With r²SCAN ΔSCF on r²SCAN+rVV10 geometries, we obtain for a surface Co atom (bonded to 9 Co, and to N of the adsorbate; 0.1 Å above the adsorbate-free surface's top heavy atom) beside intact adsorbed aniline on bare Co(0001) slab (adsorption density 1.19 nm⁻²) (remark: its lab check passed, but had no case like this; about the mean of a spin-split line) a core-level Co 2p3/2 binding-energy shift (relative to the substrate's own line) of -0.09 eV, an initial-state part of the Co 2p3/2 shift (relative to the substrate's own line) of -0.13 eV and a final-state (screening) part of the Co 2p3/2 shift (relative to the substrate's own line) of 0.04 eV.

Calculations on a surface Co atom (bonded to 7 Si, and to Si of the adsorbate; 0.5 Å below the adsorbate-free surface's top heavy atom) beside reacted SiH3(NMe2) (split into C2H8NSi (on Co and Si) and H (on Co and Si)) on clean Si-Co-Si trilayer-terminated CoSi2(111) (adsorption density 0.91 nm⁻²) with RPBE ΔSCF on r²SCAN+rVV10 geometries (remark: its lab check passed, but had no case like this; other products may be lower) yield a core-level Co 2p3/2 binding-energy shift (relative to the substrate's own line) of 0.20 eV.